GaEr3S6 (space group Cmc21), 600 K / r2SCAN / third-order force as a percentage of the second-order force for classical thermal displacements: 25 / four-phonon share of heat-carrying phonon scattering in per cent: 10 / percentage contribution of tunneling to thermal conductivity: 16